1. LiAg2VSe4 in I-42m: r2SCAN+rVV10 energy above hull (E_hull) 73 meV per atom, cohesion energy 3.53 eV per atom, calculated density 5.00 g/cc
2. Sr2Ca6IrPt in Fm-3m: DFT (r2SCAN) bulk modulus B 30 GPa